## Y₃CuAl₃(001) (space group C2/m), outermost layer Al, subsurface Y
r2SCAN results
E_vac − EF: 3.5 eV

## Mg₅In₆Sn(001) (space group Immm), outermost layer Mg, subsurface MgIn₂ and, on the other side, outermost layer MgIn₂Sn, subsurface Mg
r2SCAN results
average surface energy of the two slab faces: 0.56 J/m2
average isotropic surface stress (positive = tensile): 1.6 N/m

## BaAgSeF (space group P4/nmm), vacant Ag site, growth conditions most conducive to defect formation
r2SCAN with HSE06 band edges results
ΔHf (EF = E_VBM + Eg/2): -0.18 eV

## Ca₂ZnSi₂O₇(100) (space group P-42₁m), outermost layer O, subsurface Ca
r2SCAN results
energy of filled surface states above the top of the valence band: 0.76 eV
E_CBM − ESS (lowest unoccupied surface state): 0.11 eV
mean in-plane tensile surface stress: 1.1 N/m

## CaV0.25Al1.75O4 (space group Pnma), random alloy
HSE06 results
calculated bandgap energy: 3.2 eV

## D0c Pt₃Al
r2SCAN results
dNN(Pt–Al): 2.55 angstrom

## BaGa2Si2O8 (space group C2/c), Al on Si's site, site 8f at 0.14 0.07 0.9, in the growth that favours it most
r2SCAN with HSE06 band edges results
remark: further charges may be stable
formation energy E_f of the defect with charge +2 for a Fermi level at the top of the valence band: 1.11 eV
formation energy E_f of the defect with charge +1 for a Fermi level at the top of the valence band: 1.93 eV
formation energy E_f of the defect with charge 0 for a Fermi level at the top of the valence band: 2.67 eV
formation energy E_f of the defect with charge -1 for a Fermi level at the top of the valence band: 3.98 eV

## Zr₂CBi₂ (space group R-3m)
r2SCAN+rVV10 results
calculated bandgap energy: 0.0 eV

## CaTi8S16 (space group P-3m1)
r2SCAN+rVV10 results
monolayer strain on release from the crystal: 0.0 %
center-to-center distance between adjacent layers in the bulk: 12.52 angstrom
shortest interlayer contact: 3.50 angstrom

## MgZrN₂ (space group R-3m), vacant Zr site, growth conditions most conducive to defect formation
r2SCAN with HSE06 band edges results
formation energy E_f of the defect with charge +2 for a Fermi level at the top of the valence band: 4.82 eV
formation energy E_f of the defect with charge -4 for a Fermi level at the top of the valence band: 10.51 eV

## C15 ScIr₂(111), outermost layer half a plane of Sc, subsurface 3 Ir
r2SCAN results
E_vac − EF: 3.6 eV

## LiRhF₆(0001) (space group R-3), outermost layer half a plane of Li, subsurface 3 F, from the bulk band edges
r2SCAN results
electron affinity (EA): 8.8 eV

## Sr2DyNbO6 (space group P21/c), Zr on Dy's site
DD-RSH-CAM results
remark: further charges may be stable; 4f levels left out
ε(+/0) − Ev: 5.25 eV
Ec − ε(+/0): 0.91 eV
ε(0/-) − Ev: 5.91 eV
Ec − ε(0/-): 0.25 eV

## PtS (space group P42/m), (001) surface, ending in half a plane of Pt over 2 S, from the bulk band edges
HSE06 results
electron affinity (EA): 5.3 eV

## huntite-type neodymium gallium borate, O interstitial
r2SCAN with HSE06 band edges results
remark: further charges may be stable; 4f levels left out
ε(0/-) − Ev: 2.28 eV
Ec − ε(0/-): 4.36 eV
ε(-/2-) − Ev: 3.24 eV
Ec − ε(-/2-): 3.41 eV

## Ti₇TaC₈ (space group Fm-3m), neutral vacant Ta site, tantalum chemical potential at its upper limit
r2SCAN results
defect formation enthalpy ΔHf: 6.8 eV